Simulation summary

In2Au [P-3m1, no. 164]; GGA-PBEsol; D(E) averaged from about 0.2 eV below to about 0.2 eV above EF 0.356 states/eV per atom; mean magnitude of the group velocity on the Fermi surface 11.22 10⁵ m/s